{"formula": "freestanding (101)-oriented ZrO₂ thin film 8 cation layers thick, cut from the ferroelectric orthorhombic Pca2_1 phase", "case": "polar c axis, 3 O replaced by NH per 37 Å² cell on each surface, faces labeled by the as-cut polarization", "xc": "r2SCAN+rVV10", "remark": "not checked against measurements; the film left that phase as it relaxed, and what it became depends on the search", "excess stress per face along the cell's 5.06 Å edge (positive if tensile) [N/m]": -4.59, "excess stress per face perpendicular to the cell's 5.06 Å edge (positive if tensile) [N/m]": 6.36, "magnitude of the shear excess stress per face along the cell's 5.06 Å edge [N/m]": 0.04}
{"formula": "freestanding (112)-oriented tetragonal Hf₀.₅Zr₀.₅O₂ (P42/nmc) thin film with a thickness of 8 cation layers", "case": "orientation referred to a 3.6 Å × 3.6 Å × 5.2 Å cell, cation planes alternately Hf and Zr, 3 surface O per 37 Å² on each face replaced with 2 F apiece", "xc": "r2SCAN+rVV10", "remark": "not checked against measurements; the film left that phase as it relaxed, and what it became depends on the search", "excess stress per face along the cell's 5.06 Å edge (positive if tensile) [N/m]": 0.29, "excess stress per face perpendicular to the cell's 5.06 Å edge (positive if tensile) [N/m]": -1.86, "magnitude of the shear excess stress per face along the cell's 5.06 Å edge [N/m]": 0.02}